Compound; System; Functional; Remark; Initial-state O 1s core-level binding energy shift relative to the O average in the defect-free film [eV]; Change in the atom's initial-state O 1s binding energy on introducing the defect [eV]
amorphous Ga-Zn oxide (Ga:Zn = 2:1); "O atom (bonded to 3 Ga and 1 Zn; 3.74 Å from the defect) at an O vacancy holding two H (charge 0; as two H on metals; the missing O was bonded to 2 Ga and 1 Zn; nearest metals Ga at 1.7 Å, Ga at 1.9 Å, Zn at 2.0 Å, Zn at 3.0 Å and Ga at 3.1 Å)"; DFT-r2SCAN; "not checked against measurements; a learned potential made the glass; with the core hole its sign may differ"; -0.21; -0.13
low-density amorphous structure of InGaZnO₄ at 4.75 grams per cubic centimetre; "O atom (bonded to 2 In, 1 Ga and 1 Zn; 3.21 Å from the defect) at an O vacancy holding one H (charge +1; as H on metal; the missing O was bonded to 2 In and 1 Ga; nearest metals Ga at 1.7 Å, In at 2.2 Å, In at 2.3 Å, Ga at 3.0 Å and Zn at 3.1 Å)"; DFT-r2SCAN; "not checked against measurements; a learned potential made the glass; without the cell's charged background, about 0.2 eV higher per unit of positive charge; with the core hole its sign may differ"; 0.41; 0.11
amorphous In₂O₃ (a-In₂O₃); "O atom (bonded to 3 In; 3.90 Å from the defect) at two interstitial H from a split H2 (charge 0; as one H on metal and a hydroxyl; the metals nearest to either H are In at 1.7 Å, In at 2.7 Å, In at 2.8 Å, In at 2.9 Å and In at 3.2 Å)"; DFT-r2SCAN; "not checked against measurements; a learned potential made the glass; includes a lasting rearrangement of the glass; with the core hole its sign may differ"; -0.22; -0.04
amorphous gallium-zinc oxide (1:2 Ga:Zn); "O atom (bonded to 1 Ga and 2 Zn; 2.87 Å from the defect) at an O vacancy holding two H (charge 0; as two H on metals; the missing O was bonded to 2 Ga and 1 Zn; nearest metals Zn at 1.7 Å, Ga at 2.3 Å, Ga at 2.3 Å, Zn at 3.4 Å and Ga at 3.4 Å)"; DFT-r2SCAN; "not checked against measurements; a learned potential made the glass; with the core hole its sign may differ"; 0.22; 0.14
amorphous In-Ga-Zn oxide (In:Ga:Zn = 5:1:6); "O atom (bonded to 3 In and 1 Ga; 3.04 Å from the defect) at an O vacancy (charge +2; the missing O was bonded to 3 In; nearest metals In at 2.1 Å, In at 2.3 Å, In at 2.4 Å, In at 3.0 Å and In at 3.2 Å)"; DFT-r2SCAN; "not checked against measurements; a learned potential made the glass; without the cell's charged background, about 0.2 eV higher per unit of positive charge; with the core hole its sign may differ"; 0.17; -0.23
amorphous indium-zinc oxide (5:1 In:Zn); "O atom (bonded to 4 In; 3.52 Å from the defect) at interstitial H (charge -1; as H on metal; nearest metals Zn at 1.7 Å, In at 2.2 Å, In at 2.4 Å, Zn at 3.1 Å and In at 3.1 Å)"; DFT-r2SCAN; "not checked against measurements; a learned potential made the glass; usually not the lowest form at this charge; includes a lasting rearrangement of the glass; without the cell's charged background, about 0.2 eV higher per unit of positive charge; with the core hole its sign may differ"; 0.34; -0.04
amorphous In-Ga-Zn oxide (In:Ga:Zn = 1:4:1); "O atom (neighbours Zn at 1.94 Å (which has 4 O), Zn at 1.95 Å (5 O), Ga at 1.97 Å (5 O), In at 2.50 Å (4 O); 3.4 Å from the defect) at an O vacancy holding one H (charge -1; as H on metal; the missing O was bonded to 1 In, 1 Ga and 1 Zn; nearest metals Ga at 1.5 Å, In at 1.8 Å, Zn at 2.3 Å, In at 3.4 Å and Ga at 3.6 Å)"; DFT-r2SCAN; "not checked against measurements; a learned potential made the glass; metals trap two of the electrons, and in HSE06 such forms are almost never as stable as charge +1; without the cell's charged background, about 0.2 eV higher per unit of positive charge; with the core hole its sign may differ"; -0.43; -0.43
amorphous indium-zinc oxide (2:1 In:Zn); "O atom (bonded to 4 In; 3.84 Å from the defect) at interstitial H (charge -1; as a hydroxyl; nearest metals In at 2.4 Å, In at 2.7 Å, In at 2.7 Å, In at 3.3 Å and In at 3.4 Å)"; DFT-r2SCAN; "not checked against measurements; a learned potential made the glass; it may ionize in a larger cell; metals trap two of the electrons, and in HSE06 such forms are almost never as stable as charge +1; without the cell's charged background, about 0.2 eV higher per unit of positive charge; with the core hole its sign may differ"; 0.32; 0.02